Simulation summary

formula	case	method	remark	result
InGaZnO4 with an amorphous structure	O atom (neighbours Ga at 1.87 Å (which has 4 O), In at 2.07 Å (5 O), In at 2.13 Å (4 O); 3.26 Å from the defect) at an O vacancy (charge 0; the missing O was bonded to 2 In and 1 Ga; nearest metals In at 1.9 Å, In at 1.9 Å, Ga at 3.0 Å, In at 3.1 Å and Ga at 3.5 Å), broadening = 1 eV, energy calibrated to expt. ZnO peak	r2SCAN with half a core hole	such values missed their lab check; a learned potential made the glass	onset of the O K-edge absorption (where the cross-section reaches 0.25 Mb) 531.02 eV; centroid of the O K-edge absorption (over 528 to 548 eV) 538.89 eV; peak energy of the O K-edge absorption (1st of 3 peaks) 535.9 eV; peak energy of the O K-edge absorption (2nd of 3 peaks) 539.6 eV; peak energy of the O K-edge absorption (3rd of 3 peaks) 543.0 eV
amorphous In-Ga-Zn oxide (In:Ga:Zn = 10:1:1)	O atom (neighbours In at 2.11 Å (which has 5 O), In at 2.23 Å (6 O), In at 2.25 Å (5 O), In at 2.42 Å (5 O); 2.62 Å from the defect) at an O vacancy (charge 0; the missing O was bonded to 3 In; nearest metals In at 1.8 Å, In at 1.8 Å, In at 3.0 Å, In at 3.2 Å and In at 3.5 Å), 1 eV broadening, energy scale calibrated to ZnO's measured peak	LAK with a full core hole on r2SCAN geometries	such values missed their lab check; a learned potential made the glass	onset of the O K-edge absorption (where the cross-section reaches 0.25 Mb) 531.03 eV; centroid of the O K-edge absorption (over 528 to 548 eV) 537.98 eV; peak energy of the O K-edge absorption (1st of 3 peaks) 533.0 eV; peak energy of the O K-edge absorption (2nd of 3 peaks) 535.7 eV; peak energy of the O K-edge absorption (3rd of 3 peaks) 537.9 eV
amorphous multicomponent oxide with In, Ga and Zn cations in a mole ratio of 3:1:1	O atom (neighbours Ga at 1.81 Å (which has 4 O), In at 2.07 Å (5 O), In at 2.14 Å (6 O)), pristine structure from quench run 2, 1 eV line broadening, absolute energy scale set by the measured peak of ZnO	r2SCAN with a full core hole	such values missed their lab check; a learned potential made the glass	onset of the O K-edge absorption (where the cross-section reaches 0.25 Mb) 532.16 eV; centroid of the O K-edge absorption (over 528 to 548 eV) 538.58 eV; peak energy of the O K-edge absorption (1st of 3 peaks) 534.0 eV; peak energy of the O K-edge absorption (2nd of 3 peaks) 536.3 eV; peak energy of the O K-edge absorption (3rd of 3 peaks) 544.2 eV
amorphous In-Ga oxide (In:Ga = 1:1)	O atom (neighbours In at 2.19 Å (which has 4 O), In at 2.20 Å (5 O), In at 2.21 Å (6 O), In at 2.24 Å (5 O); 2.76 Å from the defect) at an O vacancy (charge 0; the missing O was bonded to 2 In and 1 Ga; nearest metals Ga at 1.7 Å, In at 1.9 Å, In at 2.0 Å, Ga at 3.7 Å and In at 3.7 Å), 1 eV broadening, energy scale calibrated to ZnO's measured peak	r2SCAN with a full core hole	such values missed their lab check; a learned potential made the glass; the structure isn't a minimum in HSE06	onset of the O K-edge absorption (where the cross-section reaches 0.25 Mb) 531.09 eV; centroid of the O K-edge absorption (over 528 to 548 eV) 538.18 eV; peak energy of the O K-edge absorption (1st of 3 peaks) 532.3 eV; peak energy of the O K-edge absorption (2nd of 3 peaks) 535.9 eV; peak energy of the O K-edge absorption (3rd of 3 peaks) 539.3 eV
amorphous In-Ga-Zn oxide (In:Ga:Zn = 1:3:2)	O atom (neighbours Ga at 1.88 Å (which has 4 O), Ga at 2.02 Å (5 O), In at 2.17 Å (6 O)), defect-free, quenched sample 3, 1 eV broadening, energy scale calibrated to ZnO's measured peak	r2SCAN with a full core hole	such values missed their lab check; a learned potential made the glass	onset of the O K-edge absorption (where the cross-section reaches 0.25 Mb) 531.72 eV; centroid of the O K-edge absorption (over 528 to 548 eV) 538.75 eV; peak energy of the O K-edge absorption (1st of 2 peaks) 533.2 eV; peak energy of the O K-edge absorption (2nd of 2 peaks) 541.8 eV
amorphous multicomponent oxide with In, Ga and Zn cations in a mole ratio of 1:2:1	O atom (neighbours Ga at 1.89 Å (which has 4 O), Ga at 1.89 Å (4 O), Ga at 1.98 Å (5 O)), pristine structure from quench run 3, 1 eV line broadening, absolute energy scale set by the measured peak of ZnO	r2SCAN with a full core hole	such values missed their lab check; a learned potential made the glass	onset of the O K-edge absorption (where the cross-section reaches 0.25 Mb) 532.83 eV; centroid of the O K-edge absorption (over 528 to 548 eV) 539.09 eV; peak energy of the O K-edge absorption (1st of 3 peaks) 534.8 eV; peak energy of the O K-edge absorption (2nd of 3 peaks) 540.3 eV; peak energy of the O K-edge absorption (3rd of 3 peaks) 544.5 eV
amorphous multicomponent oxide with In, Ga and Zn cations in a mole ratio of 3:1:2	O atom (neighbours Ga at 1.83 Å (which has 4 O), Zn at 2.08 Å (4 O), In at 2.18 Å (6 O), In at 2.35 Å (6 O)), quench 2, defect-free, rearranged to lower energy, 1 eV broadening, energies calibrated to expt. ZnO peak	r2SCAN with a full core hole	such values missed their lab check; a learned potential made the glass	onset of the O K-edge absorption (where the cross-section reaches 0.25 Mb) 532.24 eV; centroid of the O K-edge absorption (over 528 to 548 eV) 538.18 eV; peak energy of the O K-edge absorption (1st of 2 peaks) 534.6 eV; peak energy of the O K-edge absorption (2nd of 2 peaks) 539.2 eV
amorphous In2O3	O atom (neighbours In at 2.11 Å (which has 5 O), In at 2.11 Å (5 O), In at 2.15 Å (5 O), In at 2.30 Å (5 O)), defect-free, quenched sample 3, 1 eV broadening, energy scale calibrated to ZnO's measured peak	r2SCAN with a full core hole	such values missed their lab check; a learned potential made the glass	onset of the O K-edge absorption (where the cross-section reaches 0.25 Mb) 531.94 eV; centroid of the O K-edge absorption (over 528 to 548 eV) 538.44 eV; peak energy of the O K-edge absorption (1st of 3 peaks) 533.5 eV; peak energy of the O K-edge absorption (2nd of 3 peaks) 539.5 eV; peak energy of the O K-edge absorption (3rd of 3 peaks) 544.6 eV